DFT results

[DFT-PBEsol] orthorhombic HInO2 (Pmn2_1), Vac_In[0], supercell size: 32 atoms, reference: pure elements (remark: doubtful: it includes the strain energy of another functional's geometry): formation enthalpy = 9.39 eV
[SevenNet-0 (machine-learned potential)] orthorhombic InGaP2 (Pmn2_1), Vac_P[0] (next to 1 Ga and 3 In), in-plane strain: -2.25% biaxial, plane: (001), cell size: 32 atoms, μi = μi(pure element): formation enthalpy = 1.41 eV
[DFT-PBEsol] tetragonal barium metatitanate, Vac_Ti[0], supercell size: 40 atoms, reference: pure elements: formation enthalpy = 14.68 eV
[SevenNet-l3i5+D3(BJ) (machine-learned potential)] trigonal CdZn3O4 (P3m1), Vac_Cd[0], supercell size: 32 atoms, reference: pure elements: formation enthalpy = 4.25 eV
[MACE-MPA-0+D3(BJ) (machine-learned potential)] trigonal GaAl2P2As (P3m1), As_Ga[0], supercell size: 24 atoms, reference: pure elements: formation enthalpy = 1.64 eV
[DFT-PBEsol] trigonal CaCd2Sb2 (P-3m1), H_i[0], supercell size: 30 atoms, reference: pure elements: formation enthalpy = 1.21 eV
[MACE-MPA-0 (machine-learned potential)] half-Heusler LaPtBi (F-43m), neutral Pt vacancy, 24-atom cell, from the pure elements: formation enthalpy = 1.22 eV
[DFT-PBEsol] BeCd3Zn2S6 (P3m1), neutral Zn-on-Cd antisite (site 2 of 3), 36-atom cell, from the pure elements: formation enthalpy = -0.55 eV
[DFT-PBEsol] Ge9Si (Cm), neutral Ge vacancy (site 6 of 9), 30-atom cell, Si-rich (remark: doubtful: it includes the strain energy of another functional's geometry): formation enthalpy = 2.04 eV
[DFT-PBEsol] rhombohedral Si (elemental silicon) (R-3m), Vac_Si[0], in-plane strain: +1% biaxial, plane: (111), cell size: 32 atoms, μi = μi(pure element): formation enthalpy = 3.79 eV; vs measured: Si (Fd-3m): vacancy formation energy = 3.6 eV (EPR)
[DFT-PBEsol] rhombohedral InAlS3 (R3c), H_i[0], supercell size: 30 atoms, reference: pure elements (remark: doubtful: it includes the strain energy of another functional's geometry): formation enthalpy = 1.28 eV
[PBE+rVV10L] Cs3RbCl4 (Cmmm), neutral Cl interstitial, 32-atom cell, from the pure elements (remark: doubtful: it includes the strain energy of another functional's geometry): formation enthalpy = 0.73 eV
[MACE-MPA-0+D3(BJ) (machine-learned potential)] orthorhombic InGaPSb (Pmm2), In_P[0], supercell size: 32 atoms, reference: pure elements: formation enthalpy = 1.35 eV
[rev-vdW-DF2] 2H-MoSe2 (P63/mmc), neutral Mo-on-Se antisite, under +3.6% of biaxial strain in the (0001) plane, 24-atom cell, Mo-rich: formation enthalpy = 4.07 eV
[PET-OMAD-S (machine-learned potential)] orthorhombic TiMoSi2 (Pmn2_1), Vac_Si[0] (next to 3 Mo, 2 Si and 4 Ti), supercell size: 32 atoms, reference: pure elements: formation enthalpy = 2.15 eV
[DFT-r2SCAN] rhombohedral Ge2Si3 (R3m), Si_Ge[0] (site 1 of 4), in the germanium-rich limit, using a cell of 40 atoms (remark: doubtful: it includes the strain energy of another functional's geometry): formation enthalpy = -0.05 eV